At the PBEsol level, AsGa₆Sb₅ in P3m1, trigonal (remark: doubtful: the k-mesh, or the interpolation on it, may be too coarse) shows a κph ∥ c at 300 K of 15.62 W/m-K.